Crystal  Symmetry  Case  expt.  Functional  Remark  Conduction-band effective mass [m0]
tetragonal Rb₂GeBr₂I₂  I4/mmm, #139  under biaxial strain of +2% in the (001) plane  -  PBEsol  -  0.19
Zn2SnSiP4  I-4  -  -  PBEsol  -  0.39
Ba5As2OSe  P4/mmm  -  -  LDA  -  0.30
tetragonal Mg₂Hg₃Te₅  I4̄m2, #119  -  -  PBEsol  doubtful: the gap is so narrow that the bands may be inverted  0.03
monoclinic Cd₄ZnS₃Te₂  Cm, #8  -  -  PBEsol  -  0.08
cubic KSbN₂  Fd3̄m, #227  -  -  r2SCAN  -  0.15
PbCd4Se5  Imm2  -  -  PBEsol  -  0.61
tetragonal TiSnS₄  P4̄m2, #115  -  -  PBEsol  doubtful: the gap is so narrow that the bands may be inverted  0.40
tetragonal LiHg₂GaSe₄  I4̄, #82  -  -  WC  -  0.09
Pb3Y2MoO9  P-3m1  -  -  revTPSS  -  0.59
triclinic C₇H₁₁NO₅  P1̄, #2  -  -  rVV10  doubtful  7.53
rhombohedral Na₂InBiI₆  R3, #146  under biaxial strain of -0.5% in the (0001) plane  -  r2SCAN  doubtful  0.61
monoclinic LiCdInSe₃  Cm, #8  under biaxial strain of +1% in the (010) plane  -  PBEsol  -  0.14
triclinic C₁₄H₁₂N₂O₄  P1̄, #2  at a pressure of 6 GPa  -  rVV10  doubtful: two programs disagree under rVV10  3.47
Al8AsP3Sb4  C2  -  -  PBEsol  doubtful  0.32
Na2H4InO4Br  P4/nmm  on the lattice of Na2H4InO4Cl  -  SCAN  -  0.42
monoclinic CdBiI  P2₁/m, #11  -  -  rVV10  -  0.18
hexagonal LaHI₂  P6₃/mmc, #194  -  -  LDA  -  1.07
tetragonal Cs₂CuAuCl₂Br₄  I4/mmm, #139  -3% strain along [100], no Poisson relaxation  -  TASK  -  0.32
tetragonal Ca₂AgCuS₂F₂  P4̄m2, #115  in the unit cell of Sr₂AgCuS₂F₂  -  optB88-vdW  -  0.30
orthorhombic hafnium silicate  Cmmm, #65  +2.4% biaxial (010) strain at constant perpendicular cell length  -  r2SCAN  -  0.50
orthorhombic MgCrGaO₄  Imma, #74  -  -  r2SCAN  not the ground state; doubtful  0.56
monoclinic BeZn₃SSe₃  Cm, #8  -  -  r2SCAN  -  0.18
orthorhombic lead(II,IV) oxide  Pbam, #55  uniaxially strained by +0.5% along [100]  -  optB88-vdW  -  0.61
InGa3Se4Te2  Cm  -  -  r2SCAN  -  0.16
tetragonal BaSrYVO₆  I4̄, #82  -  -  HSE06  doubtful  1.01
rhombohedral Pb₂GeCl₆  R3̄m, #166  -  -  r2SCAN+rVV10  -  0.72
monoclinic C₁₆H₁₀ZnN₄S₄  C2, #5  -  -  HSE06+D3(BJ)  -  2.83
monoclinic Si₂C₃  C2/m, #12  -  -  PBEsol  -  0.58
SiO2  P6322  -2.4% uniaxial strain along [11-20]  SiO2 (amorphous): electron mass = 0.5 m_e (film, tunnelling effective mass, thermally grown thin oxide, Fowler-Nordheim tunnelling)  mBJ  -  0.64
Cs2NaGaBr6  Fm-3m  on the lattice of Cs2NaInBr6  -  HSE06  -  0.36
hexagonal aluminum monosulfide  P6₃/mmc, #194  -  -  rev-vdW-DF2  -  0.53